LAK on r²SCAN geometries predicts that an O atom (bonded to 1 In, 1 Ga and 1 Zn; 2.80 Å from the defect) at interstitial H (charge -1; as H on metal; nearest metals Zn at 1.7 Å, In at 1.9 Å, Ga at 2.9 Å, In at 3.1 Å and Ga at 3.5 Å) in amorphous InGaZnO4 (cooled at 270 K/ps) (remark: such values missed their lab check; a learned potential made the glass; usually not the lowest form at this charge; includes a lasting rearrangement of the glass) has a ¹⁷O quadrupole coupling C_Q (eQV_zz/h) of 3.42 MHz.